Calculated properties

GGA-PBE predicts that Sc3AlIn2N6 (space group C2/m) has a mh* (harmonic average over directions) of 0.314 m_e.

GFN1-xTB (tight binding) predicts that WMoS2Se2 (space group Pm) (remark: doubtful: it relaxed to a cell whose proportions differ from the given one's by over 8%) has a mh* (harmonic average over directions) of 0.853 m_e, a shear modulus (VRH average) of 35.93 GPa, an aggregate Young's modulus Y (VRH) of 88.60 GPa and a Hill-averaged Poisson ratio of 0.233.

GGA-PBE predicts that an isolated sheet of Al5InGa2Se8 (remark: doubtful) has a mh* (harmonic average over directions) of 3.682 m_e.

PBE+D3(BJ) gives MgCdZn2Si2O8 (space group C2/m) a mh* (harmonic average over directions) of 1.121 m_e.

r²SCAN predicts that Mg4ZnO5 (space group C2/m) has a mh* (harmonic average over directions) of 1.249 m_e.

GGA-PBEsol gives HgGaAlO4 (space group R3m) (remark: doubtful) a mh* (harmonic average over directions) of 0.770 m_e.

r²SCAN gives HfGeSi2O8 (space group I-4m2) a mh* (harmonic average over directions) of 1.973 m_e and an ω_max(Γ) of the simulation cell of 1091 1/cm.

LDA gives MgCd4ZnSeS5 (space group Pm) a mh* (harmonic average over directions) of 0.339 m_e and an excess enthalpy over a mechanical mixture of Pm MgCd4ZnSe6 and Pm MgCd4ZnS6 of 11.84 meV/atom.

GGA-PBE predicts that Ga2AlAs2Sb (space group I-4m2) (remark: doubtful: the gap is so narrow that the bands may be inverted) has a mh* (harmonic average over directions) of 0.058 m_e.

PBEsol+D3(BJ) gives AuAlSe2 (space group Pmn21) (remark: doubtful: the gap is so narrow that the bands may be inverted) a mh* (harmonic average over directions) of 0.228 m_e.

LDA predicts that an isolated sheet of LiSbO2 (space group P4mm) (1 ML) has a mh* (harmonic average over directions) of 0.727 m_e.

GGA-PBEsol predicts that Pb3Hf2TiO9 (space group Cm) (remark: doubtful) has a mh* (harmonic average over directions) of 0.720 m_e.

r²SCAN predicts that LiCuS (space group P42/mmc) has a mh* (harmonic average over directions) of 0.350 m_e, a shear modulus (VRH average) of 38.23 GPa, an aggregate Young's modulus Y (VRH) of 97.50 GPa, a c11 of 121.6 GPa and a c12 of 41.90 GPa.

r2SCAN+D3(BJ) predicts that BiSbSeTe2 (space group P21/m) has a mh* (harmonic average over directions) of 0.140 m_e.

rSCAN gives Al4AsP3 (space group P-43m) a mh* (harmonic average over directions) of 0.328 m_e.

GGA-PBE predicts that ZrAs2S6 (space group P42/m) (remark: doubtful) has a mh* (harmonic average over directions) of 0.832 m_e.

RPBE+D3 gives Mg2GeSiN4 (space group Pc) a mh* (harmonic average over directions) of 1.711 m_e.

vdW-DF-cx predicts that an isolated sheet of In2ClBr (space group Amm2) (3 ML) has a mh* (harmonic average over directions) of 0.259 m_e.

r2SCAN+rVV10 predicts that Na2Li4MnCl8 (space group I4/mmm) (remark: doubtful) has a mh* (harmonic average over directions) of 2.444 m_e.

mBJ predicts that Al2GaB3N6 (space group Cm) has a mh* (harmonic average over directions) of 0.738 m_e.

LDA predicts that ScBiSb2Te6 (space group Pm) (remark: doubtful) has a mh* (harmonic average over directions) of 0.136 m_e.

PBE+D3(BJ) gives MgCd2Te3 (space group Cm) a mh* (harmonic average over directions) of 0.207 m_e.

GGA-PBEsol predicts that Pb3CdTe4 (space group R-3m) (remark: doubtful: the gap is so narrow that the bands may be inverted) has a mh* (harmonic average over directions) of 0.229 m_e.

GGA-PBEsol predicts that K5AuAsP (space group P63mc) has a mh* (harmonic average over directions) of 2.550 m_e and an excess enthalpy over a mechanical mixture of P63/mmc K5AuAs2 and P63/mmc K5AuP2 of -0.330 meV/atom.